Calculated properties

We ran PET-OMAD-S+D3(BJ) (machine-learned potential) on ordered In0.25Ga0.25Al0.5Sb (P1, #1) (P1 order with 50% unlike pairs) and found that its energy relative to the Cm order with 46% unlike pairs is 0.993 meV/atom.
When TaNb2VO10 (Pm, #6) (-1.2% uniaxial strain along [010]) is calculated with r2SCAN, the theoretical band gap is 1.82 eV.
We ran LDA on an atomically thin sheet of ordered PbS0.5Se0.5 (remark: doubtful) and found that its electron affinity is 3.41 eV.
We ran PBE+D3(BJ) on BiInSTe2 (R3m, #160) and found that its density of states within about 0.2 eV of the Fermi level is 0.239 states/eV per atom.